{"compound": "ZrSnGe₄Si₂O₁₆", "space_group": "Cm", "system": "ε_[001] = -0.8%, uniaxial", "method": "r2SCAN", "a-axis lattice constant [angstrom]": 8.926, "lattice parameter b [angstrom]": 5.839, "c-axis length [angstrom]": 9.912, "density ρ [g/cm³]": 5.812, "mean nearest-neighbour (NN) spacing [angstrom]": 1.860, "smallest first-neighbour distance of zirconium [angstrom]": 2.014}